{"compound": "Ti3TaN4", "space_group": "Pm-3m", "system": "neutral nitrogen vacancy, N-rich conditions", "method": "r²SCAN", "formation energy [eV]": 2.6}
{"compound": "ilmenite CdSnO3", "space_group": "R-3", "system": "neutral cadmium vacancy, Cd-rich conditions", "method": "r²SCAN", "formation energy [eV]": 6.5}
{"compound": "L21 Au2ZrIn", "system": "neutral zirconium vacancy, Zr-rich conditions", "method": "r²SCAN", "formation energy [eV]": 1.4}
{"compound": "Mn7Si3O14", "space_group": "P2_1", "system": "neutral oxygen vacancy, O-rich conditions", "method": "r²SCAN", "formation energy [eV]": 3.2}
{"compound": "CuPdAsSe2", "space_group": "P2_1/c", "system": "neutral selenium vacancy, Se-rich conditions", "method": "r²SCAN", "formation energy [eV]": 1.0}
{"compound": "NbS", "space_group": "P-6m2", "system": "neutral S vacancy, S-rich", "method": "r²SCAN", "formation energy [eV]": 2.8}
{"compound": "Li2ZnSnSe4", "space_group": "Pc", "system": "neutral Zn vacancy, Zn-rich", "method": "r²SCAN", "formation energy [eV]": 3.5}
{"compound": "Tm3UPt12", "space_group": "P4/mmm", "system": "neutral U vacancy, U-rich", "method": "r²SCAN", "formation energy [eV]": 4.5}
{"compound": "CaAuAl", "space_group": "Pnma", "system": "neutral aluminum vacancy, Al-rich conditions", "method": "r²SCAN", "formation energy [eV]": 1.4}
{"compound": "HoPt2Si2", "space_group": "P4/nmm", "system": "neutral silicon vacancy, Si-rich conditions", "method": "r²SCAN", "formation energy [eV]": 1.2}
{"compound": "CaPt4In6", "space_group": "P-6m2", "system": "neutral In vacancy, In-rich", "method": "r²SCAN", "formation energy [eV]": 1.5}
{"compound": "RaPd6Ga4", "space_group": "P-6m2", "system": "neutral gallium vacancy, Ga-rich conditions", "method": "r²SCAN", "formation energy [eV]": 1.0}
{"compound": "Zn2Co3O8", "space_group": "P6_3mc", "system": "neutral oxygen vacancy, O-rich conditions", "method": "r²SCAN", "formation energy [eV]": 2.3}
{"compound": "CaHf4N5", "space_group": "I4/m", "system": "neutral nitrogen vacancy, N-rich conditions", "method": "r²SCAN", "formation energy [eV]": 4.0}
{"compound": "BaCu2GeS4", "space_group": "P3_121", "system": "neutral copper vacancy, Cu-rich conditions", "method": "r²SCAN", "formation energy [eV]": 0.6}
{"compound": "La4TaN5", "space_group": "I4", "system": "neutral nitrogen vacancy, N-rich conditions", "method": "r²SCAN", "formation energy [eV]": 3.6}